Simulation summary

Compound  Space group  Case  Theory  Remark  Result
gas-phase dissociation RuEt(CO)2⁺ → Ru(CO)2 + C2H5⁺  -  -  ωB97M-V//ωB97X-D3(BJ)  not checked against measurements  dissociation energy D_0 3.63 eV
monoclinic ZrO2  P21/c  vacancy of O, charge +1, spin 1/2, on the O site with 3 Zr at a mean 2.09 Å, about C1 symmetry, nucleus: O with 4 Zr at 2.12 to 2.36 Å, 4.43 Å from the atom with the most spin  r2SCAN on HSE06 geometries  in a test radical the isotropic part was over 25% off the all-electron value  ¹⁷O Fermi contact term -8.94 MHz; anisotropic ¹⁷O hyperfine coupling constant b (A∥ = a + 2b) -3.90 MHz
amorphous In-Ga oxide (In:Ga = 1:5)  -  O atom (bonded to 3 Ga; 3.63 Å from the defect) at interstitial H (charge +1; as a hydroxyl; nearest metals Ga at 2.5 Å, Ga at 2.5 Å, Ga at 2.7 Å, Ga at 2.8 Å and Ga at 3.1 Å)  r2SCAN meta-GGA  such values missed their lab check; a learned potential made the glass  NQCC C_Q for ¹⁷O 5.91 MHz; EFG asymmetry parameter η 0.45
CC(CF3)O(ads) on Ru(0001)  -  -  rev-vdW-DF2  -  shortest C–Ru bond length between adsorbate and surface 2.01 Å; shortest O–Ru bond length between adsorbate and surface 2.07 Å; d_max(C-C) within the adsorbate 1.52 Å; r(C–O) within the adsorbate 1.35 Å; longest intra-adsorbate C-F bond length 1.36 Å
OH-terminated amorphous SiO2 (4.1 OH nm⁻²)  -  reaction C5H9O2* + H2 → tBuCOOH + H* at a full inhibitor layer of pivalic acid (bound by tBuCOOH + OH* → C5H9O2* + H2O; 2.8 per nm²), surface cell area 1.45 nm², p = 10 Pa  transition-state theory on optB88-vdW//r2SCAN+rVV10  r2SCAN+rVV10 missed its lab check on layers' densities and losses; one patch of a glass that a learned potential made; the loss may only thin the layer; the slab has a lower form  log10 of the site-normalised net rate (s⁻¹) at 150 °C, parallel reactions not considered -18.9; log10 of the site-normalised net rate (s⁻¹) at 250 °C, parallel reactions not considered -14.8; log10 of the site-normalised net rate (s⁻¹) at 350 °C, parallel reactions not considered -12.1; log10 of the site-normalised net rate (s⁻¹) at 450 °C, parallel reactions not considered -10.1
hydroxyl-terminated monoclinic HfO2(-111) with 2.3 terminal and 2.3 bridged OH per nm²  -  band of the O-C stretch of CH3 bonded to O (the lower in wavenumber of 2 such; 2 modes per cell) at the reacting site after the step O-H* + Hf(OMe)4 → O-Hf(OMe)3* + MeOH, simulation cell of 1.3 nm²  DFT (PBEsol)  the product may have lower forms  average bond length for the stretching mode 1.427 Å
ZnInGaO4  R3m  substitutional Sb on the In site, ordered cell, q = +2, no phonon-electron scattering, n_def = 1e20 cm⁻³, isotropic average  HSE06 (partly with r2SCAN force constants) + T-matrix and Boltzmann transport  the same calculation in r2SCAN missed its lab check on dopants that give free carriers; the defect's scattering is probably a little low; the real, disordered material conducts heat much less well  phonon thermal conductivity at 300 K with mean free paths limited to 20 nm by boundary scattering 5.38 W m-1 K-1; phonon thermal conductivity at 300 K with mean free paths limited to 100 nm by boundary scattering 9.51 W m-1 K-1; phonon thermal conductivity at 300 K with mean free paths limited to 1000 nm by boundary scattering 16.2 W m-1 K-1
interstitial-type O defect near the boundary of non-crystalline HfO2 on non-crystalline In3GaZn2O8  -  a-HfO2 side, 2.8 Å from interface 1, nearest neighbors 3 Hf and 1 O (q = +2), 3 Hf (q = -2)  HSE06 hybrid DFT  one site in one model; one charge is only metastable; the glass itself may hold the carrier; the defect moves or rebonds away from this site; a charge may be bound only by the small cell; this method missed its lab check  (+1/0) charge transition level above the VBM of amorphous HfO2 0.08 eV; Ec − E(+1/0), amorphous HfO2 5.48 eV
B4 ZnO  -  substitutional N on the O site neighboring an O monovacancy, ground-state structure at each charge state q  r2SCAN meta-GGA  its two charges lie on unlike sites or axes; not checked against measurements  (+/-) transition level above the valence band 1.08 eV; pressure coefficient of the (+1/-1) transition level relative to the valence band maximum -64 meV/GPa; pressure derivative of the (+1/-1) level depth below the conduction-band minimum 75 meV/GPa
HfAs2  Pnma  r²SCAN meta-GGA geometry, axes labelled c, a, b from longest to shortest  HSE06 + Boltzmann transport with a constant mean free path  not checked against measurements  transverse orbital magnetoresistance Δρ/ρ at Bλ = 100 T nm (averaged over three axes) 3.2 %; transverse orbital magnetoresistance Δρ/ρ at Bλ = 1000 T nm (averaged over three axes) 99 %; longitudinal orbital magnetoresistance Δρ/ρ at Bℓ = 100 T nm, averaged over three axes 1.6 %; longitudinal orbital magnetoresistance Δρ/ρ at Bℓ = 1000 T nm, averaged over three axes 17 %
electron-attachment-induced dissociation of gaseous InS into In⁻ and a neutral sulfur atom  -  -  B2GP-PLYP-D3(BJ)//ωB97X-D3(BJ)  not checked against measurements; an atom's spin-orbit lowering may be too small  minimum energy thermochemically required for the reaction at 0 K 2.81 eV
zinc blende SiC  -  substitutional Hf on the C site, q = +2, Hf relaxed into a vacancy–Hf_i-like complex, phonon–electron scattering omitted, n_def = 1 × 10^20 cm^-3  HSE06 (partly with r2SCAN force constants) + T-matrix and Boltzmann transport  the same calculation in r2SCAN missed its lab check on dopants that give free carriers; may not be converged in the phonon mesh; from a small supercell, whose images affect the defect strongly  κ_lat at 300 K with the defects modeled as pure mass disorder 172 W m-1 K-1
a-In–Ga–Zn–O with cation ratio In:Ga:Zn = 1:3:2  -  O atom (bonded to 2 Ga and 1 Zn; 3.54 Å from the defect) at an O vacancy holding one H (charge +1; as H on metal; the missing O was bonded to 1 In and 2 Ga; nearest metals Ga at 1.8 Å, In at 2.1 Å, Ga at 2.8 Å, Ga at 3.2 Å and Ga at 3.2 Å)  r2SCAN meta-GGA  such values missed their lab check; a learned potential made the glass  NQCC C_Q for ¹⁷O 4.17 MHz; EFG asymmetry parameter η 0.27
adsorbed CHC on the (110) surface of molybdenum  -  A = 1.12 nm²  optB88-vdW//rev-vdW-DF2  -  adsorbate formation energy averaged over the layer, 0.9 nm⁻², with chemical potentials set by CH4(g) and H2(g) 1.11 eV; adsorbate formation energy averaged over the layer, 1.8 nm⁻², with chemical potentials set by CH4(g) and H2(g) 1.07 eV; adsorbate formation energy averaged over the layer, 2.7 nm⁻², with chemical potentials set by CH4(g) and H2(g) 1.09 eV; adsorbate formation energy averaged over the layer, 3.6 nm⁻², with chemical potentials set by CH4(g) and H2(g) 1.09 eV; adsorbate formation energy averaged over the layer, 4.5 nm⁻², with chemical potentials set by CH4(g) and H2(g) 1.24 eV; adsorbate formation energy averaged over the layer, 5.3 nm⁻², with chemical potentials set by CH4(g) and H2(g) 1.36 eV
EI fragmentation of gaseous Nb(SH) to Nb⁺ (Nb(SH) + e⁻ → Nb⁺ + SH + 2e⁻)  -  -  PBE0-D3(BJ)//ωB97X-D3(BJ)  not checked against measurements; an atom's spin-orbit lowering may be too small  minimum energy thermochemically required for the reaction at 0 K 10.42 eV
reaction of Ir(CH2CHCH2)(CO)3 with CH3OH to form Ir(CH3O)(CO)3 and CH3CHCH2 in the gas phase  -  -  PW6B95-D3(BJ)//ωB97X-D3(BJ)  the same calculation in ωB97M-V missed its lab check on activation energies  ΔH‡(298 K) relative to separated reactants on the singlet surface 79.4 kJ/mol
Al(CH3CH(CH2)CH3)I* → AlI* + CH3CH(CH2)CH3* on the Al-terminated Al3Ti(110) surface  -  -  harmonic transition-state theory on rev-vdW-DF2  this method missed its lab check on barriers  log10(kf/s⁻¹) at 200 °C 7.1; log10(kf/s⁻¹) at 300 °C 8.0; log10(kf/s⁻¹) at 400 °C 8.6; log10 of the reverse reaction rate per site in s⁻¹ at unit coverages and 300 °C 12.2
gaseous Hf(OC6H5)I3  -  -  ωB97X-D3(BJ)  -  μ_tot 2.50 D
DB_N (Si–N–Si site) in the vicinity of the SiO2-on-Si3N4 interface  -  depth in a-Si3N4 = 6.0 Å, relative to interface 2  HISS  one site in one model; the glass itself may hold the carrier; the same calculation in HSE06 missed its lab check  (+1/0) charge transition level above the VBM of amorphous Si3N4 0.50 eV
c-Si  -  B–vacancy pair, charge -1, spin 1, about C3v symmetry, nucleus: Si with 4 Si at 2.36 to 2.37 Å, 2.37 Å from the atom with the most spin, mean of 6 alike  DD-PBE0 on HSE06 geometries  -  spin density integrated over the atom's Voronoi cell 0.048 electrons
gas-phase reaction InH2Et → InH2 + Et  -  -  ωB97M(2)//PBE0-D3(BJ)  not checked against measurements  bond dissociation energy at 298 K (as an enthalpy) 251.4 kJ/mol
CH3CH* + O* → CH2CH* + OH* step on the (110) surface of W  -  -  harmonic transition-state theory on r2SCAN+rVV10//rev-vdW-DF2  the same calculation in rev-vdW-DF2 missed its lab check on barriers  log10 k_fwd (s⁻¹ per site, unit coverages) at 200 °C -1.9; log10 k_fwd (s⁻¹ per site, unit coverages) at 300 °C 0.7; log10 k_fwd (s⁻¹ per site, unit coverages) at 400 °C 2.6; log10 of the reverse reaction rate per site in s⁻¹ at unit coverages and 300 °C 4.5
elementary step *HBr → *Br + *H on the Al-terminated (110) surface of Al3Ta  -  -  harmonic transition-state theory on optB88-vdW//rev-vdW-DF2  the same calculation in rev-vdW-DF2 missed its lab check on barriers; a lower minimum than the products' lies just after the saddle  log10 of the reverse reaction rate per site in s⁻¹ at unit coverages and 300 °C 0.7
amorphous In-Ga-Zn oxide (In:Ga:Zn = 2:1:1)  -  In atom (with a share of the trapped electrons; neighbours O at 2.14, 2.19, 2.22, 2.29 and 2.53 Å; nearest metal Zn at 2.85 Å; 1.84 Å from the defect) at an O vacancy (charge 0; the missing O was bonded to 3 In and 1 Zn; nearest metals In at 1.8 Å, In at 2.0 Å, Zn at 2.1 Å, In at 2.6 Å and Ga at 3.3 Å)  r2SCAN ΔSCF  not checked against measurements; a learned potential made the glass  In 3d chemical shift in binding energy, referenced to the average of all In sites in the defect-free film -0.56 eV